In2SnGeTe4 (P2/m), Bi substituting for Te (next to 2 Ge, 3 In and 1 Sn), 4.17% Bi | HSE06 | density of states within about 0.4 eV of the Fermi level: 0.335 states/eV per atom
Cu3IrIn8 (Pm-3m) | PBEsol (remark: doubtful) | density of states within about 0.4 eV of the Fermi level: 0.407 states/eV per atom | shear modulus (Hill average): 35.01 GPa | Young's modulus (Hill average): 91.65 GPa | energy of mixing from IrIn2 and CuIn2 in the Fm-3m structure: -2.126 meV/atom | Poisson's ratio (Hill average): 0.309 | longitudinal speed of sound in a polycrystal: 3.809 km/s